Computed values

chalcopyrite SnZnAs$_{2}$ by r2SCAN meta-GGA → temperature derivative of the energy gap at 300 K -0.27 meV/K, zero-point renormalization of the band gap -40 meV, band gap renormalization at 300 K -96 meV, thermal shift of the energy gap on going from 0 to 300 K -56 meV, average ion-clamped dielectric constant 13.70; vs experiment: electronic permittivity = 13 (in the basal plane)
BaCaGa4O8 in Imm2 by r2SCAN meta-GGA → electron-phonon contribution to the band gap temperature coefficient at 300 K (fixed lattice) -1.10 meV/K, constant-volume zero-point band-gap renormalisation -471 meV, fixed-lattice el-ph ΔE$_{g}$(300 K) including ZPR -678 meV
stannite InZn$_{2}$CuS$_{4}$ in I$\bar{4}$2m by r2SCAN meta-GGA → thermal-expansion term (dE_g/dT)_TE at 300 K -0.10 meV/K, ΔE$_{g}$ from zero-point lattice expansion -25 meV, band gap shift at 300 K due to zero-point and thermal lattice expansion -41 meV
antifluorite Li$_{2}$O by r2SCAN meta-GGA → thermal-expansion term (dE_g/dT)_TE at 300 K -0.15 meV/K, ΔE$_{g}$ from zero-point lattice expansion -56 meV, band gap shift at 300 K due to zero-point and thermal lattice expansion -77 meV